| crystal | symmetry | system | functional | result |
|---|---|---|---|---|
| MnCuYGe2 | I-4m2 | uniaxial strain ε = +1.5% along [110] | MACE-MPA-0 (machine-learned potential) | strain energy 1.520 meV/atom; uniaxial stress (tension positive) 1.843 GPa |
| AlN | F-43m | uniaxial strain ε = -1.5% along [111] | r2SCAN | strain energy 3.485 meV/atom; uniaxial stress (tension positive) -6.875 GPa |
| InGa2AlSb4 | I-4 | +1% uniaxial strain along [110] | r2SCAN+SOC | strain energy 0.741 meV/atom; uniaxial stress (tension positive) 0.776 GPa |
| Ta2O5 | Cmmm | +1.2% biaxial strain in the (100) plane | SevenNet-0 (machine-learned potential) | strain energy 5.791 meV/atom; average of the two in-plane principal stresses (tension taken as positive) 5.348 GPa |
| HfZn2O4 | C2/m | +1% biaxial strain in (010), no Poisson relaxation | PBEsol | strain energy 2.431 meV/atom; average of the two in-plane principal stresses (tension taken as positive) 3.052 GPa |
| GaAlAsSb | P3m1 | -3.6% biaxial strain in the (0001) plane, other dimensions held | mBEEF | strain energy 39.48 meV/atom; average of the two in-plane principal stresses (tension taken as positive) -6.697 GPa |
| Zn4SSe2Te | I-42m | uniaxial strain ε = -3% along [001] | PET-OMAD-S (machine-learned potential) | strain energy 2.718 meV/atom; uniaxial stress (tension positive) -1.230 GPa |
| Zn4BeSeTe4 | Imm2 | biaxially strained by +0.5% in the (100) plane | PBEsol | strain energy 0.427 meV/atom; average of the two in-plane principal stresses (tension taken as positive) 0.534 GPa |
| Ga2In2S3Se | Cm | +3% biaxial strain in (100), no Poisson relaxation | r2SCAN+D3(BJ) | strain energy 15.17 meV/atom; average of the two in-plane principal stresses (tension taken as positive) 3.075 GPa |
| CuRbCs4O2Te | P4/mmm | +3.38% [110]/[001] shear strain | PBEsol | strain energy 0.620 meV/atom; τ 0.167 GPa |
| Zn3CdO4 | P-4m2 | uniaxial strain ε = -1% along [001] | PBEsol | strain energy 0.188 meV/atom; uniaxial stress (tension positive) -0.463 GPa |
| ZrCa6Se8 | Fm-3m | biaxially strained by -0.75% in the (001) plane | r2SCAN | strain energy 1.103 meV/atom; average of the two in-plane principal stresses (tension taken as positive) -0.880 GPa |
| beta-InSe | - | uniaxial strain ε = +2% along [1-100] | PET-OMat-S+D3(BJ) (machine-learned potential) | strain energy 1.901 meV/atom; uniaxial stress (tension positive) 1.027 GPa |
| Ca2In2S5 | P-3m1 | -1.6% biaxial strain in the (0001) plane | LDA | strain energy 3.802 meV/atom; average of the two in-plane principal stresses (tension taken as positive) -1.635 GPa |
| Al2GaN3 | P3m1 | uniaxial strain ε = -1% along [0001] | MACE-MPA-0 (machine-learned potential) | strain energy 1.293 meV/atom; uniaxial stress (tension positive) -3.783 GPa |
| AuCuTlRbI4 | C2 | uniaxial strain ε = -1% along [100] | HSE12s | strain energy 0.169 meV/atom; uniaxial stress (tension positive) -0.134 GPa |